DFT results

[r2SCAN] AlBAs2 [R3m], uniaxial [1-100] strain of -3%: lattice constant a = 3.619 Å, lattice constant c = 18.65 Å, density = 4.338 g/cm³, mean distance to the nearest neighbour = 2.166 Å, shortest distance from As to its first shell of neighbours = 2.075 Å, longest distance from As to its first shell of neighbours = 2.461 Å
[r2SCAN] Pt2CuSi [P4/mmm]: calculated band gap = 0.00 eV
[HSE06] Cd3SbClI2 [Pm]: lowest optical phonon at the zone centre (negative if imaginary) = 23.92 cm⁻¹
[HSE06] beta-KrF2 [P42/mnm], 0.5 GPa: calculated band gap = 4.71 eV
[SevenNet-0 (machine-learned potential)] Na5Al2 [R-3m]: volume = 27.9 Å³/atom
[rVV10] Si2SSe3 [Cm]: formation energy = -0.43 eV/atom
[r2SCAN] Ti2VSi3 [Amm2], +0.8% biaxial strain in the (100) plane: lowest optical phonon at the zone centre (negative if imaginary) = 154.8 cm⁻¹
[PBEsol] InAlB2As4 [Pmm2] (remark: without LO-TO splitting): highest zone-center phonon frequency = 587 cm-1
[WC] Y2TeSe3 [P-4m2]: calculated band gap = 0.00 eV
[rigid-ion Morse (force field)] Gd2Si2O7 [C2/m], (100) biaxial strain, ε = +0.75% (remark: without LO-TO splitting): highest zone-center phonon frequency = 975 cm-1
[CHGNet 0.3.0 (machine-learned potential)] CdZn4Se4Te [R3m], 0.5 GPa: lowest optical phonon at the zone centre (negative if imaginary) = 14.48 cm⁻¹
[HISS] CaLa2SnN [P4/mmm]: volume = 25.6 Å³/atom